First-principles data

Compound	Space group	Case	Theory	Remark	Result
SiO2	-	(100) film, about 10 Å thick	HSE06@PBE	-	ionization potential 9.98 eV
Co	Fm-3m	Nb substituting for Co, 1 in 27	PBE	-	density of states within about 0.4 eV of the Fermi level 1.132 states/eV per atom; spin polarisation near the Fermi level -67.75 %; largest spin moment on one atom 1.841 μB
Cd$_{2}$HgZn$_{5}$S$_{8}$	Pm, No. 6	-	LDA	-	volume 20.6 Å³ per atom
Al$_{5}$P$_{3}$Sb$_{2}$	I$\bar{4}$m2, No. 119	(1 0 0) facet, 4.1 Å slab	HSE06+D3(BJ)	-	calculated band gap 1.93 eV
FePtSi2	P21	-	WC	doubtful: it includes the strain energy of another functional's geometry	formation energy -0.46 eV per atom
Li2ZnOSe	P4/mmm	Mn substituting for Li, 1 in 16	HSE06	doubtful: the moment doesn't fit the electron count, so bands are partly filled on this k-mesh	calculated widest gap near the Fermi level 0.609 eV; calculated gap between filled and empty levels 0.000 eV; net spin moment of the cell 4.749 μB; largest spin moment on one atom 3.972 μB
Ga$_{4}$Te$_{3}$Se	P$\bar{3}$m1, No. 164	Bi substitutional on Te (BiTe) (site 3 of 3), 1 out of 18	PBE+D3(BJ)	-	calculated gap between filled and empty levels 0.000 eV
Hg$_{2}$Zn$_{3}$S$_{5}$	R3m, No. 160	-	Stillinger-Weber (force field)	-	shear modulus (Hill average) 27.70 GPa; Young's modulus (Hill average) 75.05 GPa; elastic constant C11 130.0 GPa; elastic constant C12 67.17 GPa; elastic constant C13 63.23 GPa; elastic constant C33 127.2 GPa
ZrTa$_{2}$C$_{3}$	P$\bar{3}$m1, No. 164	-	r2SCAN	-	density of states within about 0.2 eV of the Fermi level 0.272 states/eV per atom
GeSi7	R3	N substituting for Ge, 1 in 4	PET-OMat-S (machine-learned potential)	-	substitution energy 0.36 eV
kotulskite (PdTe)	P63/mmc	(11-20) surface, 8.4 Å film	PBE	-	work function 4.75 eV
MgCd4HgSe6	Cm	-	PBEsol	-	calculated band gap 0.49 eV
Cs$_{2}$Se$_{3}$	Cmc2$_{1}$, No. 36	-	PET-MAD-S 1.6 (machine-learned potential)	-	formation energy -1.01 eV per atom
wurtzite aluminium phosphide	P6$_{3}$mc, No. 186	(10$\bar{1}$0) facet, 13.5 Å slab	AM05	-	ionization potential 5.60 eV
GeSiO$_{4}$	Pc, No. 7	(0 1 0) facet, 10.2 Å slab	PBEsol	-	surface energy 1.28 J/m²
Bi$_{6}$TeS$_{5}$Se$_{3}$	-	atomically thin sheet	PBE	-	mean distance to the nearest neighbour 2.858 Å; height between the outermost atoms 7.137 Å; lattice constant a 7.144 Å; mean distance from Te to its 3 nearest neighbours 3.057 Å; mean distance from S to its 3 nearest neighbours 2.897 Å
InGa$_{3}$Sb$_{3}$As	Amm2, No. 38	-	PBE+D3(BJ)	-	volume 29.1 Å³ per atom
NaLi$_{3}$S$_{2}$	Fd$\bar{3}$m, No. 227	neutral F interstitial ($\mathrm{F_{i}}$), 24-atom supercell, elemental reference states	PBEsol	doubtful: it includes the strain energy of another functional's geometry	formation energy -1.87 eV
tetragonal LaOBiS$_{2}$	-	atomically thin sheet, 1 ML	MACE-MPA-0+D3(BJ) (machine-learned potential)	-	formation energy -1.87 eV per atom
L12 Pt$_{3}$Ni	Pm$\bar{3}$m, No. 221	(1 1 1) facet, 9.0 Å slab	LDA	not the ground state	net magnetic moment 0.29 μB per atom
ZnAl$_{2}$	P$\bar{3}$m1, No. 164	Cd substitutional on Al (CdAl) (next to 12 Al), 1 out of 16	PBEsol	-	density of states within about 0.4 eV of the Fermi level 0.372 states/eV per atom
ordered Na2Mg0.5Cd0.5Cl4	P2/m, monoclinic	-	PBEsol	-	longitudinal speed of sound in a polycrystal 4.088 km/s; transverse speed of sound in a polycrystal 2.151 km/s; elastic Debye temperature 253.5 K
iridium ditelluride (IrTe$_{2}$)	P$\bar{3}$m1, No. 164	-	PBE	-	density of states within about 0.2 eV of the Fermi level 0.590 states/eV per atom; mean Fermi velocity 5.786 10⁵ m/s
Fe$_{3}$Co$_{2}$Al	P4/mmm, No. 123	-	r2SCAN+rVV10	-	density of states within about 0.4 eV of the Fermi level 0.631 states/eV per atom; spin polarisation near the Fermi level -56.49 %; largest spin moment on one atom 2.950 μB